Q: What does DFT-r2SCAN give for diffusion of carbon along the Σ3 (111)[1-10] symmetrical tilt grain boundary in body-centered cubic molybdenum (remark: this method missed its lab check)?
A: The segregation energy from its most stable site in bulk Mo (negative if bound) is -2.43 eV.